DFT results

## CuOPTh [P4/nmm]
EV93 results
density of states within about 0.2 eV of the Fermi energy: 0.046 states/eV per atom

## Au3Sn2Bi2 [C2/m]
BEEF-vdW results
density of states within about 0.2 eV of the Fermi energy: 0.397 states/eV per atom

## Ga5Sr(11-20) surface [P6/mmm], 9.1 Å thick layer
r²SCAN+SOC results
remark: doubtful
density of states within about 0.2 eV of the Fermi energy: 0.472 states/eV per atom

## Ge4Ni(101) surface [P4/nbm], 7.6 Å thick layer
PBEsol results
remark: doubtful
density of states within about 0.2 eV of the Fermi energy: 0.308 states/eV per atom

## Ca3Pd4Zr(110) surface [P4/mmm], 9.6 Å thick layer
PBEsol results
remark: doubtful
density of states within about 0.2 eV of the Fermi energy: 0.551 states/eV per atom

## Au4BaLa, (11-20) film, ca. 7 Å thick, in the ordered crystal's own setting, outermost Au sites occupied by Cu
r2SCAN results
density of states within about 0.2 eV of the Fermi energy: 0.541 states/eV per atom

## Ag2ScZn [Cmcm]
r2SCAN results
density of states within about 0.2 eV of the Fermi energy: 0.558 states/eV per atom

## ClCuI [P-1]
r2SCAN results
density of states within about 0.2 eV of the Fermi energy: 0.565 states/eV per atom